Ta2C [P-3m1], Zr on Ta's site, rich limits set by the pure elements or spontaneous vacancies, ignoring other compounds / r²SCAN (remark: not checked against measurements) / solution energy of Zr under Ta-rich conditions, relative to bulk Zr 0.16 eV / solution energy of Zr under C-rich conditions, relative to bulk Zr -0.94 eV
tetragonal Nb4N3 [I4/mmm, No. 139], Zn in an interstitial position (Zn_i) / optB86b-vdW on r²SCAN geometries (remark: not checked against measurements) / heat of solution of Zn from bulk zinc 3.44 eV